Q: What does r2SCAN, without spin-orbit coupling, over all directions give for hexagonal perovskite Ta₄Ba₅O₁₅?
A: The mean electron mass is 1.36 m_e.

Q: What does r2SCAN+rVV10 give for tin(II) hydroxychloride (Sn(OH)Cl) in P1̄?
A: The calculated band gap is 2.86 eV.

Task: estimate the DFT (r2SCAN) result for the (112̄1) surface plane of AuBaSi in P6̄m2.
Answer: work function 2.85 eV

Q: What does r2SCAN+rVV10 give for the (2 1 3) surface plane of Sn₂ZnHgSb₄ in I4̄?
A: The surface energy is 0.59 J/m2.

Q: What does DFT (r2SCAN) give for ZnV2O4 in Fd-3m?
A: The shear modulus is 72 GPa and the Young's modulus is 191 GPa.

Task: estimate the r2SCAN+rVV10 result for La5SiTe4 in I4/m.
Answer: net moment 0.00 μB/atom

Q: What does DFT (r2SCAN) give for Re₂SrBa₃O₉ in P3̄m1?
A: The largest atomic moment is 0.69 μB, the magnetisation is 0.00 T, the size of the spin polarisation at Fermi level is 0.00 % and the lead of parallel spins over the best other order is -82 meV per magnetic atom.

Q: What does HSE06, without spin-orbit coupling give for magnesium aluminate spinel?
A: The calculated band gap in the photodiode is 7.18 eV.

Task: estimate the DFT (r2SCAN) result for Pd₂Sr₃P₃ in P6̄2m.
Answer: bulk modulus 56 GPa

Task: estimate the TASK result for BeCdSe₂ in I4̄2d.
Answer: calculated excess of the least direct gap over the band gap in TASK 0.00 eV

Task: estimate the DFT (r2SCAN) result for HgIn2S4 in Fd-3m.
Answer: density 5.66 g/cm³, energy above competing phases -27 meV/atom and cohesive energy 3.08 eV/atom
As measured, HgIn2S4 (Fd-3m) has a density of 5.79 g/cm³ (spinel).

Task: estimate the the bands' velocities (r2SCAN, with PBEsol's spin-orbit correction) result for Mg2PtSi in P63/mmc.
Answer: plasma energy in r2SCAN, with any correction for spin-orbit coupling 4.34 eV

Task: estimate the DFT (r2SCAN) result for the (1 0 3) surface plane of Zn₃BeNi₄ in P4/mmm (spin-restricted).
Answer: surface energy 1.88 J/m2

Task: estimate the r2SCAN, for the best-conducting or the mean polarisation result for TiTaN in P4/nmm (remark: above a zero of ε1 at 2.51 eV that is too damped to count).
Answer: energy of the lowest plasmon for the best-conducting or the mean polarisation 14.57 eV

Q: What does r2SCANh, of the electrons alone, at long wavelengths give for Al₁₇O₂₁N₃ in P1?
A: The birefringence is 0.014 and the refractive index is 1.763.

Task: estimate the PBEsol, with HSE06's band energies result for Mg₅CaP₄ in P3̄m1.
Answer: acoustic phonons' share of the electrons' resistance, to the nearest 5% 5 %, momentum relaxation time of electrons 17 fs, electron mobility from full matrix elements, along the best axis 97 cm²/(V s), size of the Seebeck coefficient with 10¹⁸ electrons per cm³, by that model 510 μV/K, electrons' density-of-states mass on HSE06's bands 1.96 mₑ and acoustic phonons' share of the holes' resistance, to the nearest 5% 5 %

Q: What does ensemble Monte Carlo (on r2SCAN's valleys corrected by HSE06) give for InGeS₃ in P3̄1m?
A: The mean velocity of electrons over their first 50 nm at 100 kV/cm is 1.99 10⁷ cm/s and the drift velocity of electrons at 100 kV/cm is 1.15 10⁷ cm/s.

Task: estimate the DFT (r2SCAN) result for AlSc₃O₆ in R3̄.
Answer: lattice thermal conductivity along a at 300 K by the Boltzmann equation in r2SCAN 18.21 W/(m K), lattice thermal conductivity along b at 300 K by the Boltzmann equation in r2SCAN 18.21 W/(m K), lattice thermal conductivity along c at 300 K by the Boltzmann equation in r2SCAN 16.11 W/(m K), free path beyond which half of the heat is carried at 300 K by the Boltzmann equation in r2SCAN 60.3 nm, mean lattice thermal conductivity with one isotope of each element at 300 K by the Boltzmann equation in r2SCAN 17.52 W/(m K) and share of the heat-carrying phonons' scattering that is by four-phonon collisions at 300 K by the Boltzmann equation in r2SCAN 2.2 %

Task: estimate the r2SCAN+rVV10 result for double perovskite BiLaSr₂O₆.
Answer: density 6.54 g/cm³, energy above competing phases -16 meV/atom and cohesive energy 5.43 eV/atom

Task: estimate the Boltzmann equation in r2SCAN, with Ge's mass set to 28.1 result for Ga₂GeO₅ in I4₁/amd (temperature: 300, mass of: Ge, mass: 28.1).
Answer: mean lattice thermal conductivity at 300 K by the Boltzmann equation in r2SCAN, with one element's mass changed 4.43 W/(m K), lattice thermal conductivity in its best direction at 300 K by the Boltzmann equation in r2SCAN, with one element's mass changed 5.50 W/(m K), lattice thermal conductivity in its worst direction at 300 K by the Boltzmann equation in r2SCAN, with one element's mass changed 2.30 W/(m K), ratio of the best direction's lattice thermal conductivity to the worst's at 300 K by the Boltzmann equation in r2SCAN, with one element's mass changed 2.39, mean lattice thermal conductivity with one isotope of each element at 300 K by the Boltzmann equation in r2SCAN, with one element's mass changed 4.45 W/(m K) and mean width of the phonons, as a share of their frequency, at 300 K by the Boltzmann equation in r2SCAN, with one element's mass changed 4.23 %

Task: estimate the Meep, on r2SCAN+rVV10 result for Sb₃Te₂S in P3̄m1.
Answer: wire-grid extinction ratio at 193 nm 6.7 dB and wire-grid transmittance at 193 nm 20 %

Q: What does DFT (r2SCAN) give for Tl2Pt3SnS6 in P-3m1?
A: The shear modulus is 20 GPa and the Young's modulus is 51 GPa.

Task: estimate the r2SCAN+U result for Fe₁₃O₁₅ in P1̄.
Answer: energy of formation -1.50 eV/atom

Q: What does DFT (r2SCAN) give for the (112̄1) surface plane of Fe₄GdB in P6/mmm?
A: The surface energy is 2.27 J/m2.